Calculated properties

Task: estimate the r²SCAN+rVV10 result for a substrate-free HfO2 film with a thickness of 8 cation layers, cut parallel to the (010) plane of the polar Pca21 crystal (c as the polar axis, unpassivated) (remark: not checked against measurements).
Answer: mean bond distance from surface O to its 2 nearest-neighbor cations 1.98 Å, ⟨q_Bader⟩ of surface O_2c -1.23 e, mean bond distance from surface O to its 4 nearest-neighbor cations 2.21 Å and ⟨q_Bader⟩ of surface O_4c -1.36 e

Task: estimate the r²SCAN+rVV10 result for a free-standing (-101) film of 12 cation layers cut from monoclinic (P21/c) ZrO2 (bare) (remark: not checked against measurements).
Answer: mean bond distance from surface O to its 2 nearest-neighbor cations 2.00 Å, ⟨q_Bader⟩ of surface O_2c -1.29 e, mean bond distance from surface O to its 3 nearest-neighbor cations 2.11 Å and ⟨q_Bader⟩ of surface O_3c -1.31 e

Task: estimate the r²SCAN+rVV10 result for a free-standing (100) film of 3 cation layers cut from tetragonal (P42/nmc) Hf0.5Zr0.5O2 (indexed on a 3.6 × 3.6 × 5.2 Å cell, Hf and Zr in alternate planes, bare) (remark: not checked against measurements; the film left that phase as it relaxed, and what it became depends on the search).
Answer: average M–O_2c bond length at the higher-vacuum-level surface 2.00 Å, average Bader charge of O bonded to 2 cations at the surface with the higher vacuum level -1.24 e, average M–O_3c bond length at the higher-vacuum-level surface 2.13 Å and average Bader charge of O bonded to 3 cations at the surface with the higher vacuum level -1.32 e

Task: estimate the r²SCAN+rVV10 result for a freestanding anatase-phase (I41/amd) TiO2 nanosheet with (001) faces and 6 cation layers ((2×2) surface cell of 57 Å², 6 H2O adsorbed per side) (remark: not checked against measurements; some molecules are loosely bound and turn easily; sensitive to the arrangement of H).
Answer: average M–O_2c bond length at the higher-vacuum-level surface 1.85 Å, average Bader charge of O bonded to 2 cations at the surface with the higher vacuum level -1.13 e, average M–O_3c bond length at the higher-vacuum-level surface 1.97 Å, average Bader charge of O bonded to 3 cations at the surface with the higher vacuum level -1.19 e, average bond length of OH bonded to 1 cation on the surface with the higher vacuum level 1.94 Å and mean Bader charge on OH coordinated to 1 cation on the higher-vacuum-level side -0.63 e

Q: What does r²SCAN+rVV10 give for the 2-cation-layer α-Ga2O3(11-20) slab (corundum, R-3c) in vacuum (indices defined for lattice constants 5.0, 5.0, 13.4 Å, nothing adsorbed) (remark: not checked against measurements; it may have no barrier to the lower form; only metastable)?
A: The mean bond distance from surface O to its 2 nearest-neighbor cations is 1.81 Å, the ⟨q_Bader⟩ of surface O_2c is -1.23 e, the mean bond distance from surface O to its 3 nearest-neighbor cations is 1.93 Å, the ⟨q_Bader⟩ of surface O_3c is -1.25 e, the mean bond distance from surface O to its 4 nearest-neighbor cations is 2.03 Å and the ⟨q_Bader⟩ of surface O_4c is -1.30 e.